First-principles data

optB88-vdW//rev-vdW-DF2 predicts that CH<sub>3</sub>C(O)<sub>2</sub>CHC(CH)O/Ru(10-15) (remark: the same calculation in rev-vdW-DF2 missed its lab check) has a formation energy referenced to gas-phase CH<sub>4</sub>, H<sub>2</sub>O and H<sub>2</sub> of 3.98 eV.